Task: estimate the r2SCAN result for Sn substituting for Al at the (211) twin boundary in θ-CuAl2 (substituting for Al 3.3 Å from the boundary plane, one solute atom per 0.74 nm²) (remark: not checked against measurements).
Answer: segregation energy relative to a substitutional site in bulk CuAl$_2$ (negative = favorable segregation) -0.01 eV